Computed values

the reaction MoO2Br2* → MoO2Br* + Br* on Si-terminated tetragonal MoSi2(112) precovered with 7.3 H per nm², 1.24 nm² cell
functional: rev-vdW-DF2
remark: the saddle has no imaginary mode on a rigid slab; the surface itself rearranges; the layer rearranges into a higher form than its reference, and a lower one may exist
d(Mo–Br) at the transition state for the bond being cleaved: 3.90 Å
net adsorbate charge at the transition state from Bader analysis: -3.15 e
zero-point vibrational energy correction to the forward reaction barrier: -0.01 eV